Simulation summary

Task: estimate the r2SCAN result for a (001)-oriented slab of Sr2TcO4 (roughly 13 Å in thickness, outermost Sr sites occupied by Ba).
Answer: work function 1.16 eV

Q: What does HSE12s give for Mg4PtCu(100) surface (I422) (t_film = 6.4 Å)?
A: The work function is 3.21 eV.

Q: What does r2SCAN give for MgZrSe2(11-20) surface (P6_3/mmc) (t_film = 9.3 Å)?
A: The work function is 3.57 eV.

Q: What does HSE06 give for HfCo6Zn5(010) surface (Cmmm) (t_film = 18.2 Å) (remark: doubtful: the cells may be in different spin or electronic states, so their differences needn't come from the stated change)?
A: The work function is 4.58 eV.

Q: What does PBEsol give for the (11-20) surface of Ti2TaNbC3 (R3m) (4.6 Å film)?
A: The work function is 3.65 eV.

Q: What does r2SCAN give for the (010) surface of RuRh2Pt6 (C2/m) (7.7 Å film)?
A: The work function is 5.49 eV.

Q: What does HSE06 give for Zr3NO(0001) surface (R-3) (t_film = 15.6 Å)?
A: The work function is 4.11 eV.

Q: What does r2SCAN+rVV10+SOC give for a two-dimensional crystal of PbBi2Po4 (R-3m) (1-layer slab) (remark: doubtful)?
A: The work function is 4.42 eV.